Calculated properties

The F_O-H_i associate in monoclinic HfO2 in P2_1/c was studied in hybrid DFT (HSE06), where its binding energy of the complex (energy cost of separating the pair) for Fermi level at the host's own trapped hole's level equals -0.14 eV, its binding energy of the complex (energy cost of separating the pair) for E_F = E_v + E_g/2 equals -0.14 eV, its binding energy of the complex (energy cost of separating the pair) for n-type limit, E_F = E_c equals 0.56 eV and its binding energy of the complex (energy cost of separating the pair) for neutral defects equals 3.29 eV.